## amorphous Ga-Zn oxide (Ga:Zn = 1:1), O vacancy (charge +1; the missing O was bonded to 2 Ga and 1 Zn; nearest metals Ga at 1.6 Å, Ga at 2.0 Å, Zn at 2.4 Å, Zn at 3.1 Å and Zn at 3.2 Å)
HSE06 on r2SCAN geometries results
remark: not checked against measurements; a learned potential made the glass; this form is never the stable one in HSE06
overall ESR hyperfine broadening from In, Ga and H nuclei (standard deviation σ): 71.3 mT
standard deviation of the full EPR spectrum due to In, Ga and H hyperfine splittings excluding the largest-contributing nucleus: 2.2 mT
participation ratio (PR) of the spin density as a fraction of a roughly 160-atom cell: 0.036

## amorphous Ga2O3, O vacancy holding one H (charge 0; as H on metal; the missing O was bonded to 3 Ga; nearest metals Ga at 1.5 Å, Ga at 1.7 Å, Ga at 2.7 Å, Ga at 2.8 Å and Ga at 3.4 Å)
r2SCAN results
remark: not checked against measurements; a learned potential made the glass; this form is never the stable one in HSE06
overall ESR hyperfine broadening from In, Ga and H nuclei (standard deviation σ): 99.5 mT
standard deviation of the full EPR spectrum due to In, Ga and H hyperfine splittings excluding the largest-contributing nucleus: 10.5 mT
participation ratio (PR) of the spin density as a fraction of a roughly 180-atom cell: 0.033